With r²SCAN, we obtain for Sr2AuP (R3m) a cell volume per atom of 31.9 Å3/atom.
With PET-OMat-S (machine-learned potential), we obtain for ScInSe2 (P63/mmc) (under biaxial strain of +1% in the (0001) plane) a cell volume per atom of 26.1 Å3/atom.
Calculations on Ti2Ru3AgAl2 (I-4m2) with vdW-DF3-opt1 yield a cell volume per atom of 14.2 Å3/atom.
Calculations on Ag2Zn2AlGaTe6 (P1) (at p = 6 GPa) with PET-MAD-S 1.6 (machine-learned potential) yield a cell volume per atom of 27.1 Å3/atom.
With r2SCAN+SOC, we obtain for K2BaTa2O7 (I4/mmm) (at p = 16 GPa) a cell volume per atom of 13.2 Å3/atom.
Calculations on Sr4CdHgAs4 (Cm) (under biaxial strain of +1% in the (001) plane) with r²SCAN yield a cell volume per atom of 29.2 Å3/atom.
With optPBE-vdW, we obtain for Pt2Se3Te (P3m1) a cell volume per atom of 23.0 Å3/atom.
With HSE, we obtain for Ga2AlBSb4 (P3m1) (-2% biaxial strain in the (0001) plane) a cell volume per atom of 25.3 Å3/atom.